{"compound": "rhombohedral Sc2STe2", "space_group": "R-3m, No. 166", "method": "GAM", "remark": "doubtful: it includes the strain energy of another functional's geometry", "energy of formation [eV/atom]": -0.92}
{"compound": "tetragonal Ni2Co2GeSi", "space_group": "P4mm, No. 99", "method": "DFT (LDA)", "remark": "doubtful", "energy of formation [eV/atom]": -0.35}
{"compound": "CrCo2Ge", "space_group": "P4/mmm", "system": "at 4 GPa", "method": "MS-B86bl", "net moment [μB/atom]": 1.00}
{"compound": "orthorhombic Ge2H6O2S", "space_group": "Cmcm, No. 63", "system": "-2.25% uniaxial strain along [010]", "method": "HSE06+D3", "computed band gap [eV]": 4.22}